With DFT-PBEsol, we obtain for Br2I2Li2Zn [P1, No. 1] (+2% uniaxial strain parallel to [010]) a cell volume per atom of 30.1 Å³/atom.
Calculations on Ga5InPSb5 [P3m1, No. 156] with DFT-PBEsol yield a second-order elastic constant C44 of 26.21 GPa, a Poisson's ratio (Voigt–Reuss–Hill average) of 0.267, a calculated Vickers hardness (empirical relation) of 4.335 GPa, a longitudinal sound velocity vl (polycrystalline) of 4.076 km/s, a transverse elastic wave velocity in the polycrystal of 2.298 km/s and a ΘD (elastic) of 250.4 K.
With MACE-MPA-0+D3(BJ) (machine-learned potential), we obtain for ordered In0.25Al0.75Te [P6_3mc, No. 186] a second-order elastic constant C44 of 9.01 GPa and a Poisson's ratio (Voigt–Reuss–Hill average) of 0.270.
Calculations on Cd3Ga2Sr [P6/mmm, No. 191] with PET-OMat-S (machine-learned potential) (remark: doubtful: it relaxed to a cell whose proportions differ from the given one's by over 8%) yield a shear modulus (VRH average) of 11.23 GPa, a Hill-averaged Young's modulus of 30.65 GPa, a second-order elastic constant C11 of 53.99 GPa, a second-order elastic constant C12 of 31.84 GPa, a second-order elastic constant C13 of 27.22 GPa and a second-order elastic constant C33 of 59.30 GPa.